Calculated properties

Q: What does r²SCAN give for Hf6Zn5Ga in Immm?
A: The electrons per atom (filled shells, Hf 5d) is 3.5, the band centre from the Fermi level (filled shells, Hf 5d) is -2.32 eV, the electrons per atom (filled shells, Zn 3d) is 9.9, the band centre from the Fermi level (filled shells, Zn 3d) is -7.76 eV, the electrons per atom (filled shells, Ga 4s) is 1.1 and the band centre from the Fermi level (filled shells, Ga 4s) is -7.43 eV.

Task: estimate the r²SCAN result for tetragonal Mg2RhZn6 in P4_2/mnm, no. 136.
Answer: electrons per atom (filled shells, Rh 4d) 8.9, band centre from the Fermi level (filled shells, Rh 4d) -2.39 eV, electrons per atom (filled shells, Zn 3d) 10 and band centre from the Fermi level (filled shells, Zn 3d) -7.79 eV

Q: What does r2SCAN+rVV10 give for monoclinic potassium selenocyanate in P2_1/c, no. 14?
A: The electrons per atom (filled shells, Se 4p) is 4.4 and the band centre from the valence band top (filled shells, Se 4p) is -1.47 eV.

Q: What does r²SCAN give for trigonal SrAgAlF6 in P-31c, no. 163?
A: The electrons per atom (filled shells, Ag 4d) is 10, the band centre from the valence band top (filled shells, Ag 4d) is -0.59 eV, the electrons per atom (filled shells, Al 3p) is 0.5, the band centre from the valence band top (filled shells, Al 3p) is -4.98 eV, the electrons per atom (filled shells, F 2p) is 5.7 and the band centre from the valence band top (filled shells, F 2p) is -3.72 eV.

Q: What does r²SCAN give for Zr4PdAs in P4/mcc?
A: The electrons per atom (filled shells, Zr 4d) is 3.1, the band centre from the Fermi level (filled shells, Zr 4d) is -1.63 eV, the electrons per atom (filled shells, Pd 4d) is 9.1, the band centre from the Fermi level (filled shells, Pd 4d) is -3.96 eV, the electrons per atom (filled shells, As 4s) is 1.5 and the band centre from the Fermi level (filled shells, As 4s) is -12.01 eV.

Task: estimate the r2SCAN+rVV10 result for triclinic C8H6N2O5W in P-1, no. 2.
Answer: electrons per atom (filled shells, W 5d) 5.1, band centre from the valence band top (filled shells, W 5d) -2.12 eV, electrons per atom (filled shells, C 2p) 2.4, band centre from the valence band top (filled shells, C 2p) -5.57 eV, electrons per atom (filled shells, O 2p) 4.4 and band centre from the valence band top (filled shells, O 2p) -6.34 eV

Task: estimate the r²SCAN result for tetragonal Ti2Ni2Cu in P4/mbm, no. 127.
Answer: electrons per atom (filled shells, Ti 3d) 3.0, band centre from the Fermi level (filled shells, Ti 3d) -2.27 eV, electrons per atom (filled shells, Ni 3d) 8.8, band centre from the Fermi level (filled shells, Ni 3d) -2.63 eV, electrons per atom (filled shells, Cu 3d) 9.7 and band centre from the Fermi level (filled shells, Cu 3d) -3.07 eV

Q: What does r²SCAN give for Sc2AgIn3 in Pmm2?
A: The electrons per atom (filled shells, In 5p) is 2.4 and the band centre from the Fermi level (filled shells, In 5p) is -2.97 eV.